* Sc<sub>5</sub>SbSe<sub>5</sub> in C2/m: the Boltzmann equation for a metal (on r2SCAN's electron-phonon coupling, with PBEsol's spin-orbit correction) conduction-electron mean free path at 300 K calculated with r2SCAN plus any correction for spin-orbit interaction 6.8 nm, resistivity due to phonon scattering at 300 K, calculated with the r2SCAN functional and any correction for spin-orbit interaction 35.82 μΩ·cm, ρ(300 K) for 8 nm × 8 nm wire (r2SCAN, SOC-corrected where applicable) 46.6 μΩ·cm, Drude transport lifetime τ<sub>tr</sub> at T = 300 K 12.5 fs, resistivity anisotropy ρ<sub>max</sub>/ρ<sub>min</sub> (r2SCAN, with any spin-orbit correction) 1.38, ρ<sub>ph</sub>(300 K) along the best-conducting direction (r2SCAN, SOC-corrected where applicable) 31.96 μΩ·cm
* Hf<sub>3</sub>Te<sub>2</sub> in I4/mmm: the Boltzmann equation for a metal (on r2SCAN's electron-phonon coupling, with PBEsol's spin-orbit correction) conduction-electron mean free path at 300 K calculated with r2SCAN plus any correction for spin-orbit interaction 5.3 nm, resistivity due to phonon scattering at 300 K, calculated with the r2SCAN functional and any correction for spin-orbit interaction 63.87 μΩ·cm, ρ(300 K) for 8 nm × 8 nm wire (r2SCAN, SOC-corrected where applicable) 62.7 μΩ·cm, Drude transport lifetime τ<sub>tr</sub> at T = 300 K 8.8 fs, resistivity anisotropy ρ<sub>max</sub>/ρ<sub>min</sub> (r2SCAN, with any spin-orbit correction) 11.33, ρ<sub>ph</sub>(300 K) along the best-conducting direction (r2SCAN, SOC-corrected where applicable) 44.46 μΩ·cm
* Ti3GaC2 in P63/mmc: phonons alone in r2SCAN, at 300 K conduction-electron mean free path at 300 K calculated with r2SCAN plus any correction for spin-orbit interaction 10.3 nm, resistivity due to phonon scattering at 300 K, calculated with the r2SCAN functional and any correction for spin-orbit interaction 19.10 μΩ·cm
* Sn2S3 in P-3m1: the Boltzmann equation for a metal (on r2SCAN's electron-phonon coupling, with PBEsol's spin-orbit correction) conduction-electron mean free path at 300 K calculated with r2SCAN plus any correction for spin-orbit interaction 4.9 nm, resistivity due to phonon scattering at 300 K, calculated with the r2SCAN functional and any correction for spin-orbit interaction 173.26 μΩ·cm, ρ(300 K) for 8 nm × 8 nm wire (r2SCAN, SOC-corrected where applicable) 188.9 μΩ·cm, r2SCAN Drude scattering time τ of electrons at 300 K, including any SOC correction 8.7 fs, resistivity anisotropy ρ<sub>max</sub>/ρ<sub>min</sub> 3.15, phonon contribution to the resistivity at T = 300 K along the best-conducting axis 133.82 μΩ·cm
* HfZr12Al3 in P4/mmm: the Boltzmann equation for a metal (on r2SCAN's electron-phonon coupling, with PBEsol's spin-orbit correction) conduction-electron mean free path at 300 K calculated with r2SCAN plus any correction for spin-orbit interaction 1.8 nm, resistivity due to phonon scattering at 300 K, calculated with the r2SCAN functional and any correction for spin-orbit interaction 113.86 μΩ·cm, ρ(300 K) for 8 nm × 8 nm wire (r2SCAN, SOC-corrected where applicable) 115.7 μΩ·cm, Drude transport lifetime τ<sub>tr</sub> at T = 300 K 5.66 fs, resistivity anisotropy ρ<sub>max</sub>/ρ<sub>min</sub> (r2SCAN, with any spin-orbit correction) 1.63, ρ<sub>ph</sub>(300 K) along the best-conducting direction (r2SCAN, SOC-corrected where applicable) 99.14 μΩ·cm
* Nb<sub>3</sub>Ti<sub>2</sub>B<sub>6</sub> in Cmmm: phonons alone in r2SCAN, at 300 K conduction-electron mean free path at 300 K calculated with r2SCAN plus any correction for spin-orbit interaction 18.7 nm, ρ<sub>ph</sub>(300 K) 11.89 μΩ·cm
* Zr<sub>2</sub>Hf<sub>5</sub>N<sub>2</sub> in C2/m: the Boltzmann equation for a metal (on r2SCAN's electron-phonon coupling, with PBEsol's spin-orbit correction) conduction-electron mean free path at 300 K calculated with r2SCAN plus any correction for spin-orbit interaction 1.5 nm, ρ<sub>ph</sub>(300 K) 153.18 μΩ·cm, ρ(300 K) for 8 nm × 8 nm wire (r2SCAN, SOC-corrected where applicable) 145.8 μΩ·cm, r2SCAN Drude scattering time τ of electrons at 300 K, including any SOC correction 5.7 fs, resistivity anisotropy ρ<sub>max</sub>/ρ<sub>min</sub> (r2SCAN, with any spin-orbit correction) 1.55, ρ<sub>ph</sub>(300 K) along the best-conducting direction (r2SCAN, SOC-corrected where applicable) 126.86 μΩ·cm
* YZr4N5 in I4/m: phonons alone in r2SCAN, at 300 K conduction-electron mean free path at 300 K calculated with r2SCAN plus any correction for spin-orbit interaction 5.2 nm, resistivity due to phonon scattering at 300 K, calculated with the r2SCAN functional and any correction for spin-orbit interaction 18.48 μΩ·cm
* La<sub>4</sub>PbSe<sub>3</sub> in I4/mmm: the Boltzmann equation for a metal (on r2SCAN's electron-phonon coupling, with PBEsol's spin-orbit correction) conduction-electron mean free path at 300 K calculated with r2SCAN plus any correction for spin-orbit interaction 7.2 nm, resistivity due to phonon scattering at 300 K, calculated with the r2SCAN functional and any correction for spin-orbit interaction 35.41 μΩ·cm, ρ(300 K) for 8 nm × 8 nm wire (r2SCAN, SOC-corrected where applicable) 57.9 μΩ·cm, r2SCAN Drude scattering time τ of electrons at 300 K, including any SOC correction 12.5 fs, resistivity anisotropy ρ<sub>max</sub>/ρ<sub>min</sub> 1.11, phonon contribution to the resistivity at T = 300 K along the best-conducting axis 34.23 μΩ·cm
* YHfZr2N4 in R3m: the Boltzmann equation for a metal (on r2SCAN's electron-phonon coupling, with PBEsol's spin-orbit correction) conduction-electron mean free path at 300 K calculated with r2SCAN plus any correction for spin-orbit interaction 5.8 nm, ρ<sub>ph</sub>(300 K) 19.00 μΩ·cm, ρ(300 K) for 8 nm × 8 nm wire (r2SCAN, SOC-corrected where applicable) 29.3 μΩ·cm, r2SCAN Drude scattering time τ of electrons at 300 K, including any SOC correction 5.8 fs, resistivity anisotropy ρ<sub>max</sub>/ρ<sub>min</sub> (r2SCAN, with any spin-orbit correction) 1.08, ρ<sub>ph</sub>(300 K) along the best-conducting direction (r2SCAN, SOC-corrected where applicable) 18.51 μΩ·cm
* RhB in P6<sub>3</sub>/mmc: phonons alone in r2SCAN, at 300 K conduction-electron mean free path at 300 K calculated with r2SCAN plus any correction for spin-orbit interaction 26.2 nm, resistivity due to phonon scattering at 300 K, calculated with the r2SCAN functional and any correction for spin-orbit interaction 7.43 μΩ·cm
* HfGe<sub>2</sub> in P6<sub>2</sub>22: the Boltzmann equation for a metal (on r2SCAN's electron-phonon coupling, with PBEsol's spin-orbit correction) conduction-electron mean free path at 300 K calculated with r2SCAN plus any correction for spin-orbit interaction 7.4 nm, resistivity due to phonon scattering at 300 K, calculated with the r2SCAN functional and any correction for spin-orbit interaction 19.57 μΩ·cm, ρ(300 K) for 8 nm × 8 nm wire (r2SCAN, SOC-corrected where applicable) 33.0 μΩ·cm, r2SCAN Drude scattering time τ of electrons at 300 K, including any SOC correction 9.1 fs, resistivity anisotropy ρ<sub>max</sub>/ρ<sub>min</sub> (r2SCAN, with any spin-orbit correction) 1.13, ρ<sub>ph</sub>(300 K) along the best-conducting direction (r2SCAN, SOC-corrected where applicable) 18.84 μΩ·cm